Computed values

Within PBEsol ΔSCF on r2SCAN+rVV10 geometries, a surface Hf atom (bonded to 6 O, and to O of the adsorbate; 2.0 Å below the adsorbate-free surface's top heavy atom) beside reacted acetylacetone (enol) (split into C5H7O2 (on Hf) and H (on O)) on bare non-crystalline HfO2 (adsorbate coverage of 0.84 per nm²) (remark: its lab check passed, but had no case like this; one small patch, and a learned potential made the glass; other products may be lower; less sure for a transition metal in a compound) is found to have a core-level Hf 4f7/2 binding-energy shift (relative to the substrate's own line) of 0.13 eV.